Computed values

Crystal  System  Theory  Remark  Result
neutral Si atom interacting with a neutral Fe atom in vacuum  lowest electronic state found  scalar-relativistic r2SCAN  -  energy of the next electron configuration found above the lowest (1.1 Å apart) 0.43 eV; energy of the next electron configuration found above the lowest (1.2 Å apart) 0.56 eV; energy of the next electron configuration found above the lowest (1.3 Å apart) 0.17 eV; energy of the next electron configuration found above the lowest (1.4 Å apart) 0.69 eV; energy of the next electron configuration found above the lowest (1.5 Å apart) 0.52 eV; energy of the next electron configuration found above the lowest (1.6 Å apart) 0.25 eV
zincite (ZnO)  N replacing O, charge -1, no free-carrier scattering, 1e20 defects/cm³, averaged over directions  PBEsol (partly with r2SCAN force constants) + T-matrix and Boltzmann transport  the same calculation in r2SCAN missed its lab check on dopants that give free carriers; the defect's scattering is probably a little low  reduction of the lattice thermal conductivity at 300 K 5.3 %; added thermal resistivity at 300 K 1.2 m K/kW
reaction 2 WO2Cl2(g) → W(s) + WOCl4(g) + 3/2 O2(g)  -  rev-vdW-DF2  this method missed its lab check, putting depositions too far uphill  electronic reaction energy 7.51 eV; reaction free energy with each gas at 1 bar (200 °C) 7.29 eV; reaction free energy with each gas at 1 bar (300 °C) 7.25 eV; reaction free energy with each gas at 1 bar (400 °C) 7.21 eV
a-InGaZnO (In:Ga:Zn = 4:1:1)  In atom (neighbours O at 2.06, 2.07, 2.10, 2.18, 2.29 and 2.54 Å; nearest metal Zn at 3.07 Å), defect-free, quenched sample 1  HSE06 ΔSCF on r2SCAN geometries  not checked against measurements; a learned potential made the glass  core-level In 3d binding-energy shift (relative to its element's mean in the defect-free film) -0.08 eV
H_i in a-In-Ga-O (In:Ga = 1:1)  180-atom sample no. 6, Fermi level at the conduction band minimum, against ½H2  HISS  a learned potential made the glass; not checked against measurements; includes a lasting rearrangement of the glass  formation energy at the most stable site (charge -1, as a hydroxyl beside two trapped electrons) 0.15 eV
adsorbed MoF3 on β-phase Mo2N(001) with a mixed Mo–N termination  -  optB88-vdW//rev-vdW-DF2  the same calculation in rev-vdW-DF2 missed its lab check on binding energies  harmonic free energy of adsorption at 10 Pa (200 °C) -3.25 eV; harmonic free energy of adsorption at 10 Pa (300 °C) -2.95 eV; harmonic free energy of adsorption at 10 Pa (400 °C) -2.66 eV
amorphous In-Ga-Zn oxide (In:Ga:Zn = 1:3:2)  Ga atom (with a share of the trapped electrons; neighbours O at 1.84, 1.88 and 1.92 Å; nearest metal In at 2.65 Å; 4.57 Å from the defect) at interstitial H (charge -1; as a hydroxyl; nearest metals Ga at 2.4 Å, Zn at 2.5 Å, Zn at 2.5 Å, Zn at 2.7 Å and Ga at 2.7 Å)  HSE06 on r2SCAN geometries  such values missed their lab check; a learned potential made the glass; metals trap two of the electrons, and in HSE06 such forms are almost never as stable as charge +1; includes a lasting rearrangement of the glass; the sign means little, as η is near 1  quadrupole coupling C_Q of ⁷¹Ga 12.4 MHz; field-gradient asymmetry η 0.98
a-InGaZnO (In:Ga:Zn = 2:1:1)  O atom (bonded to 3 In and 1 Zn at 2.00 to 2.32 Å), defect-free, quenched sample 6  LAK on r2SCAN geometries  such values missed their lab check; a learned potential made the glass  quadrupole coupling C_Q of ¹⁷O -2.87 MHz